Calculated properties

Q: What does r2SCAN+rVV10//rev-vdW-DF2 give for PF3 adsorbed on Co/Si-terminated CoSi2(110) (remark: the same calculation in rev-vdW-DF2 missed its lab check on binding energies)?
A: The harmonic free energy of adsorption at 10 Pa and 200 °C is -0.51 eV, the harmonic free energy of adsorption at 10 Pa and 300 °C is -0.26 eV and the harmonic free energy of adsorption at 10 Pa and 400 °C is -0.01 eV.

Q: What does PBEsol ΔSCF on r2SCAN+rVV10 geometries give for a Ge atom (bonded to 2 H, and to O of the surface) of intact adsorbed GeH2 on α-cristobalite SiO2(101) surface with 4.9 single silanol groups per nm² (adsorbed at a surface density of 0.61 × 10¹⁴ per cm²) (remark: not checked against measurements; a 3p hole stands in for the 3d one; at best metastable, as a reacted form is lower)?
A: The Ge 3d5/2 binding energy shift relative to Ge bonded to 2 H in gas-phase GeH2 is -1.84 eV.

Task: estimate the ωB97M(2) with measured sublimation enthalpies and rev-vdW-DF2's formation energy of the solid result for the reaction 1/2 [Sc(N(CH3)2)3]2(g) + 3 AlH3(N(CH3)3)(g) → Al3Sc(s) + 3 N(CH3)3(g) + 3 HCN(g) + 6 H2(g) + 3 CH4(g) (remark: the same calculation in ωB97M-V missed its lab check).
Answer: ΔH(298 K) of reaction 3.27 eV

Q: What does PBEsol on r2SCAN+rVV10 geometries give for a free-standing (111) slab of polar orthorhombic (Pca21) ZrO2 with 4 cation layers (c as polar axis, positive polar surface functionalized with OH⁻ and negative one with H⁺, areal density 1 per 46 Å² each) (remark: not checked against measurements)?
A: The surface energy per unit area (mean of both faces, relative to the crystal and free H2O at 0 K) is 0.9 J m-2, the formation energy relative to monoclinic P21/c bulk and gas-phase H2O at 0 K is 384.7 meV per cation, the polymorph energy of the bulk from which the slab was cut, measured from the monoclinic (P21/c) bulk is 52.3 meV per cation and the formation energy per pair of surface charges from the clean film and H2O (negative when energetically favoured) is -1.888 eV.

Task: estimate the r2SCAN+rVV10 result for the reaction O-H* + SiMe3(NHSiMe3) → O-SiMe3* + SiMe3(NH2) (SiMe3(NHSiMe3) = hexamethyldisilazane) on amorphous HfO2 with 6.7 OH/nm² (cell footprint 1.19 nm²) (remark: one patch of a glass that a learned potential made).
Answer: length of the new Si-O bond in the product 1.67 angstrom

Task: estimate the ωB97M-V//ωB97X-D3(BJ) result for the gas-phase dissociative ionization e⁻ + GeFI2 → GeI2 + F⁺ + 2 e⁻ (remark: not checked against measurements).
Answer: 0 K thermochemical threshold energy 20.86 eV

Q: What does B2GP-PLYP-D3(BJ)//ωB97X-D3(BJ) give for the gas-phase dissociative electron attachment e⁻ + CH2F2 → CHF2 + H⁻ (remark: not checked against measurements)?
A: The 0 K thermochemical threshold energy is 3.70 eV.

Task: estimate the HSE06-D3(BJ) on r2SCAN+rVV10 geometries result for a parallel bilayer of MoSi2N4 sliding from AbBcBbA BcCaCcB to AbBcBbA CaAbAaC stacking (stacking sequence read from the bottom up, capital letters denote anions) (remark: not checked against measurements).
Answer: change in the electrostatic potential discontinuity, top-side minus bottom-side vacuum -251.1 mV and 2D ferroelectric polarization (half the magnitude of the out-of-plane dipole change per area on switching) 1.112 pC/m

Q: What does scalar-relativistic CCSD(T) give for an isolated Be⁰–Ge⁰ atom pair (energy: CM frame, scattering: classical, potential: repulsive part, state: lowest found) (remark: not checked against measurements)?
A: The MTCS at 100 eV is 1.92 Å², the MTCS at 300 eV is 1.00 Å², the MTCS at 1000 eV is 0.423 Å² and the MTCS at 3000 eV is 0.164 Å².

Task: estimate the DFT (PBEsol) result for Sn6 cluster on H-terminated Si(111) (one H per top Si atom) (lowest-energy structure found, unreacted with the surface) (remark: the same calculation in r2SCAN+rVV10 missed its lab check; the program warned about an electronic state; a cluster changed between flat and heaped in this method; the flat form isn't level).
Answer: E_bind per atom, free-atom reference (positive = stable) 2.94 eV

Q: What does LAK on r2SCAN geometries give for an O atom (bonded to 2 In and 1 Ga at 1.82 to 2.16 Å) in amorphous InGaZnO4 (pristine structure from quench run 2) (remark: such values missed their lab check; a learned potential made the glass)?
A: The nuclear quadrupole coupling constant C_Q of ¹⁷O is 3.33 MHz.

Task: estimate the DFT (PBEsol) result for the Si vacancy on Si/W-terminated W5Si3-type W5Si3(101) (ideal cut) (remark: not checked against measurements; its lowest form is W vacancy plus W on Si's site; another, rearranged cut of this plane is lower; this ideal face wouldn't be stable in equilibrium).
Answer: ΔEf^eff vs. stoichiometric bulk at 300 °C 1.91 eV